## 4H-SiC (P6₃mc), complex formed by an Al dopant on a Si site and a vanadium dopant on a Si site, 4H polytype, charge -1, spin 1/2, on the hexagonal site of Si and the quasi-cubic site of Si, about Cs symmetry, nucleus: C with 3 Si at 1.87 Å and 1 V at 1.97 Å, 1.97 Å from the atom with the most spin, mean of 2 alike
PBEsol on HSE06 geometries results
isotropic ¹³C hyperfine coupling a: -13.8 MHz
axial ¹³C hyperfine coupling b (A∥ = a + 2b): 0.81 MHz
net spin on the atom (in its Voronoi cell): 0.000 electrons

## C (Fd-3m), Zr substitutional (ZrC), charge -1, spin 1/2, about D2d symmetry, nucleus: C with 4 C at 1.49 to 1.57 Å, 2.58 Å from the atom with the most spin, mean of 4 alike
PBEsol on HSE06 geometries results
isotropic ¹³C hyperfine coupling a: -2.07 MHz
axial ¹³C hyperfine coupling b (A∥ = a + 2b): 0.52 MHz
net spin on the atom (in its Voronoi cell): 0.006 electrons